Computed values

## InGaZnO₄ (space group P2/m, #10), Ti replacing Ga (Ti_Ga), Ga and Zn ordered in rows, charge +1, atom: Ga with 4 O at 1.87 to 1.88 Å, 3.2 Å from the defect
r2SCAN ΔSCF results
remark: such values missed their lab check, which had only other elements
Ga 2p core-level shift (CLS) referenced to the ideal bulk crystal: 0.50 eV
initial-state contribution to the Ga 2p core-level shift relative to the perfect crystal: 0.52 eV
final-state contribution to the Ga 2p core-level shift relative to the perfect crystal: -0.02 eV

## amorphous In-Ga-Zn-O (In:Ga:Zn = 1:3:6), Ga atom (neighbours O at 1.82, 1.89 and 1.90 Å; H at 1.55 Å; nearest metal Zn at 2.90 Å; 1.55 Å from the defect) at an O vacancy holding one H (charge +1; as H on metal; the missing O was bonded to 2 Ga and 1 Zn; nearest metals Ga at 1.8 Å, Zn at 2.3 Å, Ga at 2.3 Å, Zn at 3.1 Å and Ga at 3.1 Å)
LAK ΔSCF on r2SCAN geometries results
remark: not checked against measurements; a learned potential made the glass; without the cell's charged background, about 0.2 eV higher per unit of positive charge
Ga 2p core-level shift (CLS) from the mean Ga binding energy in the pristine film: -0.11 eV

## amorphous ternary oxide containing gallium and zinc in a mole ratio of 2 to 1, Ga atom (with a share of the trapped electrons; neighbours O at 1.85, 1.87 and 1.98 Å; nearest metal Ga at 2.60 Å; 1.66 Å from the defect) at an O vacancy (charge 0; the missing O was bonded to 2 Ga and 1 Zn; nearest metals Ga at 1.5 Å, Ga at 1.7 Å, Zn at 2.2 Å, Ga at 3.2 Å and Ga at 3.3 Å)
r2SCAN ΔSCF results
remark: not checked against measurements; a learned potential made the glass
Ga 2p core-level shift (CLS) from the mean Ga binding energy in the pristine film: -0.40 eV

## amorphous ternary oxide containing gallium and zinc in a mole ratio of 1 to 2, Ga atom (neighbours O at 1.80, 1.85, 1.85 and 1.87 Å; nearest metal Ga at 2.93 Å; 3.14 Å from the defect) at interstitial H (charge +1; as a hydroxyl; nearest metals Zn at 2.3 Å, Ga at 2.4 Å, Ga at 2.8 Å, Zn at 3.0 Å and Zn at 3.1 Å)
HSE06 ΔSCF on r2SCAN geometries results
remark: not checked against measurements; a learned potential made the glass; includes a lasting rearrangement of the glass; without the cell's charged background, about 0.2 eV higher per unit of positive charge
Ga 2p core-level shift (CLS) from the mean Ga binding energy in the pristine film: -0.02 eV